[rev-vdW-DF2] bare InAs(110) surface, band of the antisymmetric C-H stretch of CH3 bonded to Si (6 modes per cell) at the reacting site after the step SiMe3(NMe2) → SiMe3* + NMe2*, 1.6 nm² cell (remark: the product may have lower forms): mean length of the bonds involved in the stretch = 1.103 angstrom